Simulation summary

monoclinic K2Y2SnS6 in C2/m
functional: HSE06
theoretical band gap: 2.39 eV

trigonal Y3As2Se in P-3m1
functional: r2SCAN
colour CIELAB (L*): 58
colour CIELAB (a*): 1
colour CIELAB (b*): -8
colour CIELAB (C*): 8